## MoO2Cl2 on GaAs(100)-(2×2) capped by As-S mixed dimers, coverage 0.78 × 10¹⁴ cm⁻², molecular state
r2SCAN+rVV10 results
shortest bond from adsorbate Mo to surface As: 2.67 Å
largest change in Mo-Cl bond length on adsorption: 0.201 Å
largest change in Mo-O bond length on adsorption: 0.012 Å